Compound, Symmetry, Functional, Spin contribution to the Ce magnetic moment [Bohr magnetons]
filled skutterudite CeFe4P12, Im-3, optB86b-vdW, 0.00
CeRu2Si2, I4/mmm, r²SCAN+rVV10, 0.81